DFT results

| crystal | symmetry | theory | remark | mixing energy relative to PdAu6 and PdCu6 in the P4/mmm structure [meV/atom] |
|---|---|---|---|---|
| tetragonal PdCu4Au2 | P-4m2, #115 | optPBE-vdW | doubtful: it includes the strain energy of another functional's geometry | -47.97 |